Computed values

HSE06 gives KB2F7 (space group P1) a calculated least direct gap of 10.82 eV.
DD-RSH-CAM with spin-orbit coupling predicts that CsCaICl2 (space group Cmcm) has a calculated excess of the least direct gap over the band gap by DD-RSH-CAM of 0.00 eV.
a learned potential, which relaxed it where DFT didn't gives Be3Ni2Ti (space group P6/mmm) a volume, as a learned potential alone relaxes it of 10.36 Å³ per atom, a formation energy, as a learned potential alone relaxes it of -0.362 eV per atom and an energy above rivals, as a learned potential alone relaxes it of 50 meV per atom.
PBEsol, fully quasi-harmonic gives shandite-type Pb2Pd3Se2 a mean linear thermal expansion at 300 K in the full quasi-harmonic approximation by PBEsol of 19.3 10⁻⁶/K.
r2SCAN predicts that SnBeF4 (space group Pmn21) has a net moment of 0.00 μB/atom.
r2SCAN predicts that In2Mg2SrN4 (space group Cm) has a net moment of 0.00 μB/atom.
r2SCAN predicts that In2Se3 (space group Cc) has an electronic permittivity by r2SCAN of 7.01. In experiments on In2Se3 (phase not stated), the electronic permittivity is 9.53.
r2SCAN gives CsSbP2O8 (space group R-3) a highest vibration at Γ, without the longitudinal shift of 1278 cm⁻¹, a strongest Raman line between 120 and 400 cm⁻¹ of 377 cm⁻¹, a scattering efficiency of the strongest Raman line between 120 and 400 cm⁻¹ of 246.1 10⁻⁹ per cm and steradian, a scattering efficiency of all the Raman lines between 120 and 400 cm⁻¹, longitudinal ones aside of 318.3 10⁻⁹ per cm and steradian and a share of the strongest Raman line between 120 and 400 cm⁻¹ in the spectrum's area of 56 %.
PBE gives HfCuLiSe3 (space group Cmc21) a density of 6.22 g/cm³, an energy above competing phases of 9 meV/atom and a cohesive energy of 4.24 eV/atom.
r2SCAN gives AlSc3B (space group Pm-3m) a volume of 20.0 Å³/atom.
HSE06 gives Ca2AsI (space group R-3m) a calculated least direct gap of 2.56 eV.
the Bethe-Salpeter equation (on r2SCAN's bands) gives CaNb2O6 (calcium metaniobate) (space group P-3) a binding energy of the lowest singlet exciton by the Bethe-Salpeter equation of 1.070 eV, a height of the first bright exciton above the lowest singlet of 55 meV, a separation of the lowest singlet from the first that isn't dark of 55 meV, a total oscillator strength of the first bright exciton of 2.71 per nm³, a best-polarised oscillator strength of the first bright exciton of 4.1 per nm³ and a height of the lowest singlet exciton above the lowest triplet of 340.6 meV.